Calculated properties

Task: estimate the HSE06 result for the F–Al complex (F_O–Al_Hf) in ordered Hf₀.₅Zr₀.₅O₂ (No. 7) (polar orthorhombic phase, Hf and Zr in alternate (001) planes, charge +1, spin 1/2, on the O site with 2 Hf and 1 Zr at a mean 2.11 Å, about C1 symmetry, nucleus: Hf with 7 O at 2.01 to 2.46 Å, 2.46 Å from the atom with the most spin) (remark: a lower, rearranged state exists; the isotropic part lacks core polarization).
Answer: hafnium-177 hyperfine interaction tensor eigenvalue closest to zero -7.79 MHz, hafnium-177 hyperfine interaction tensor eigenvalue with the middle absolute value -8.16 MHz and hafnium-177 hyperfine interaction tensor eigenvalue farthest from zero -9.84 MHz

Q: What does PBE0-D3(BJ) on r2SCAN+rVV10 geometries give for the reaction Si-O + HBr → Si-Br + H-O of one molecule with one Si-O bond in amorphous SiO_x (x = 1.75) in a supercell of composition Si₄₀O₇₀ (one typical site, bond length 1.63 Å, attacked Si bound to 3 O and 1 Si, leaving O bound to 2 Si with a bond angle of 147°) (remark: barely checked against measurements; the glass is a bond-switching model; probably about 0.2 eV too low, to judge by coupled cluster on molecules; the attacked bond doesn't fully break; a higher saddle may lie on the way)?
A: The transition state energy ETS (referenced to the free gas and pristine glass) is 1.54 eV and the activation energy Ea from the lowest-energy pre-reaction state at the bond is 0.76 eV.

Q: What does RPBE//rev-vdW-DF2 give for adsorbed COH on Rh(100) (remark: the same calculation in rev-vdW-DF2 missed its lab check)?
A: The formation energy referenced to gas-phase CH₄, H₂O and H₂ is 1.42 eV.

Task: estimate the PBEsol ΔSCF on r2SCAN+rVV10 geometries result for a C atom (in C6H18N3Ti; bonded to 3 H and N; one of 6 alike) of the adsorbed product of the step O-H* + Ti(NMe2)4 → O-Ti(NMe2)3* + HNMe2 on amorphous InGaZnO₄ with 6.9 OH groups/nm² (coverage 0.86 × 10¹⁴ cm⁻²) (remark: not checked against measurements; one small patch, and a learned potential made the glass; the surface is metastable, as it has a lower form; the product may have lower forms).
Answer: core-level C 1s binding-energy shift relative to C bonded to 3 H and N in gaseous Ti(NMe2)4, a mean over 8 such atoms -0.64 eV

Q: What does transition-state theory with Eckart tunneling on ωB97M-V//ωB97X-D3(BJ) give for the gas-phase protolysis Ru(Me-amd)2(CO)2 + (CH3)2NNH2 → Ru(CH3N(CH3)NH)(Me-amd)(CO)2 + HMe-amd (HMe-amd: N,N'-dimethylacetamidine, Me-amd: N,N'-dimethylacetamidinate) (remark: this method missed its lab check on rates; overstated, as the saddle lies below the reactants)?
A: The log10 of the bimolecular rate constant in cm³/(molecule·s) at 100 °C (high-pressure limit) is -16.8, the log10 of the bimolecular rate constant in cm³/(molecule·s) at 200 °C (high-pressure limit) is -15.1, the log10 of the bimolecular rate constant in cm³/(molecule·s) at 300 °C (high-pressure limit) is -14.5 and the log10 of the bimolecular rate constant in cm³/(molecule·s) at 400 °C (high-pressure limit) is -14.7.

Task: estimate the HSE06 result for an O vacancy near the interface of SiO₂ on the polar faces of Al₀.₂₅Ga₀.₇₅N (1.4 Å into the amorphous SiO2 from interface 1, the metal face, (0001), of Al0.25Ga0.75N against SiO2, at a site bonded to 1 Ga + 2 Si, Fermi level at the VBM of Al0.25Ga0.75N, against O2 molecules) (remark: one site in one model; includes a wider rearrangement of the stack; the carrier is trapped on other atoms nearby; not converged with the cell's size; not checked against measurements).
Answer: formation energy, charge state +1 2.07 eV

Q: What does harmonic transition-state theory on RPBE//rev-vdW-DF2 give for scission of RuF* into Ru* and F* on a RuAl(110) surface exposing both Al and Ru (remark: the saddle has no imaginary mode on a rigid slab)?
A: The log10(kf/s⁻¹) at 200 °C is 6.6, the log10(kf/s⁻¹) at 300 °C is 7.6, the log10(kf/s⁻¹) at 400 °C is 8.3 and the log10 of the site-normalized backward rate constant in s⁻¹ at unit coverages, 300 °C is 11.9.

Task: estimate the PBE0-D3(BJ)/SMD//B3LYP-D4 with no outer waters result for the aqueous conversion of [Ge(H2PO4)(H2O)3]⁺ (seesaw, singlet, ligand bound by 1 phosphoryl O, protonated at phosphoryl O ×2) to [Ge(H2PO4)(H2O)2]⁺ (trigonal pyramidal, singlet, ligand bound by 1 phosphoryl O, protonated at phosphoryl O ×2) (balanced by liquid water; ligand, in any protonation state: phosphate) (remark: not checked against measurements).
Answer: ΔG⦵ at 25 °C 10.9 kJ mol⁻¹

Q: What does ωB97M-V/SMD//B3LYP-D4 with 12 explicit outer waters plus a DLPNO-CCSD(T) correction found without them give for [Au(NO₃)(H₂O)] = [Au(NO₃)(OH)]⁻ + H⁺ in aqueous solution (ligand, in any protonation state: nitrate) (remark: the same calculation in ωB97M-V/SMD missed its lab check; the method's mean absolute error on like measurements is 1.9 log units)?
A: The pK_a at 25 °C is 4.7.

Task: estimate the RPBE on r2SCAN geometries result for Mo diffusing interstitially in trigonal NTa₂ (No. 162) (remark: not checked against measurements).
Answer: Em in the (001) plane 1.82 eV and migration energy for three-dimensional diffusion 1.96 eV

Q: What does PBEsol on HSE06 geometries give for the C–Al complex (C_B–Al_B) in hexagonal BN (at the measured lattice, charge 0, spin 1/2, about C1 symmetry, nucleus: B with 3 N at 1.42 to 1.48 Å, 2.49 Å from the atom with the most spin)?
A: The isotropic hyperfine parameter a for ¹¹B is 5.06 MHz, the ¹¹B anisotropic hyperfine constant b (A∥ = a + 2b) is 3.72 MHz, the e²qQ/h for ¹¹B is 3.05 MHz and the spin-up minus spin-down electron count in the atom's Voronoi cell is 0.058 electrons.

Q: What does r2SCAN-D4/SMD//B3LYP-D4 give for the aqueous reaction CH3C(O)OOH + GeF2(OH)(SiH3) → CH3COOH + GeF2(OH)(OSiH3) (undissociated molecules at 1 mol/L in pure water, no explicit solvent) (remark: checked against only a few measurements)?
A: The free energy of reaction ΔGr (T = 25 °C) is -403.6 kJ mol⁻¹.